Compound, Method, Cu-projected spin moment magnitude from a calculation with spin-orbit coupling [μ_B]
Hg-1223 (Hg1223), r2SCAN, 0.47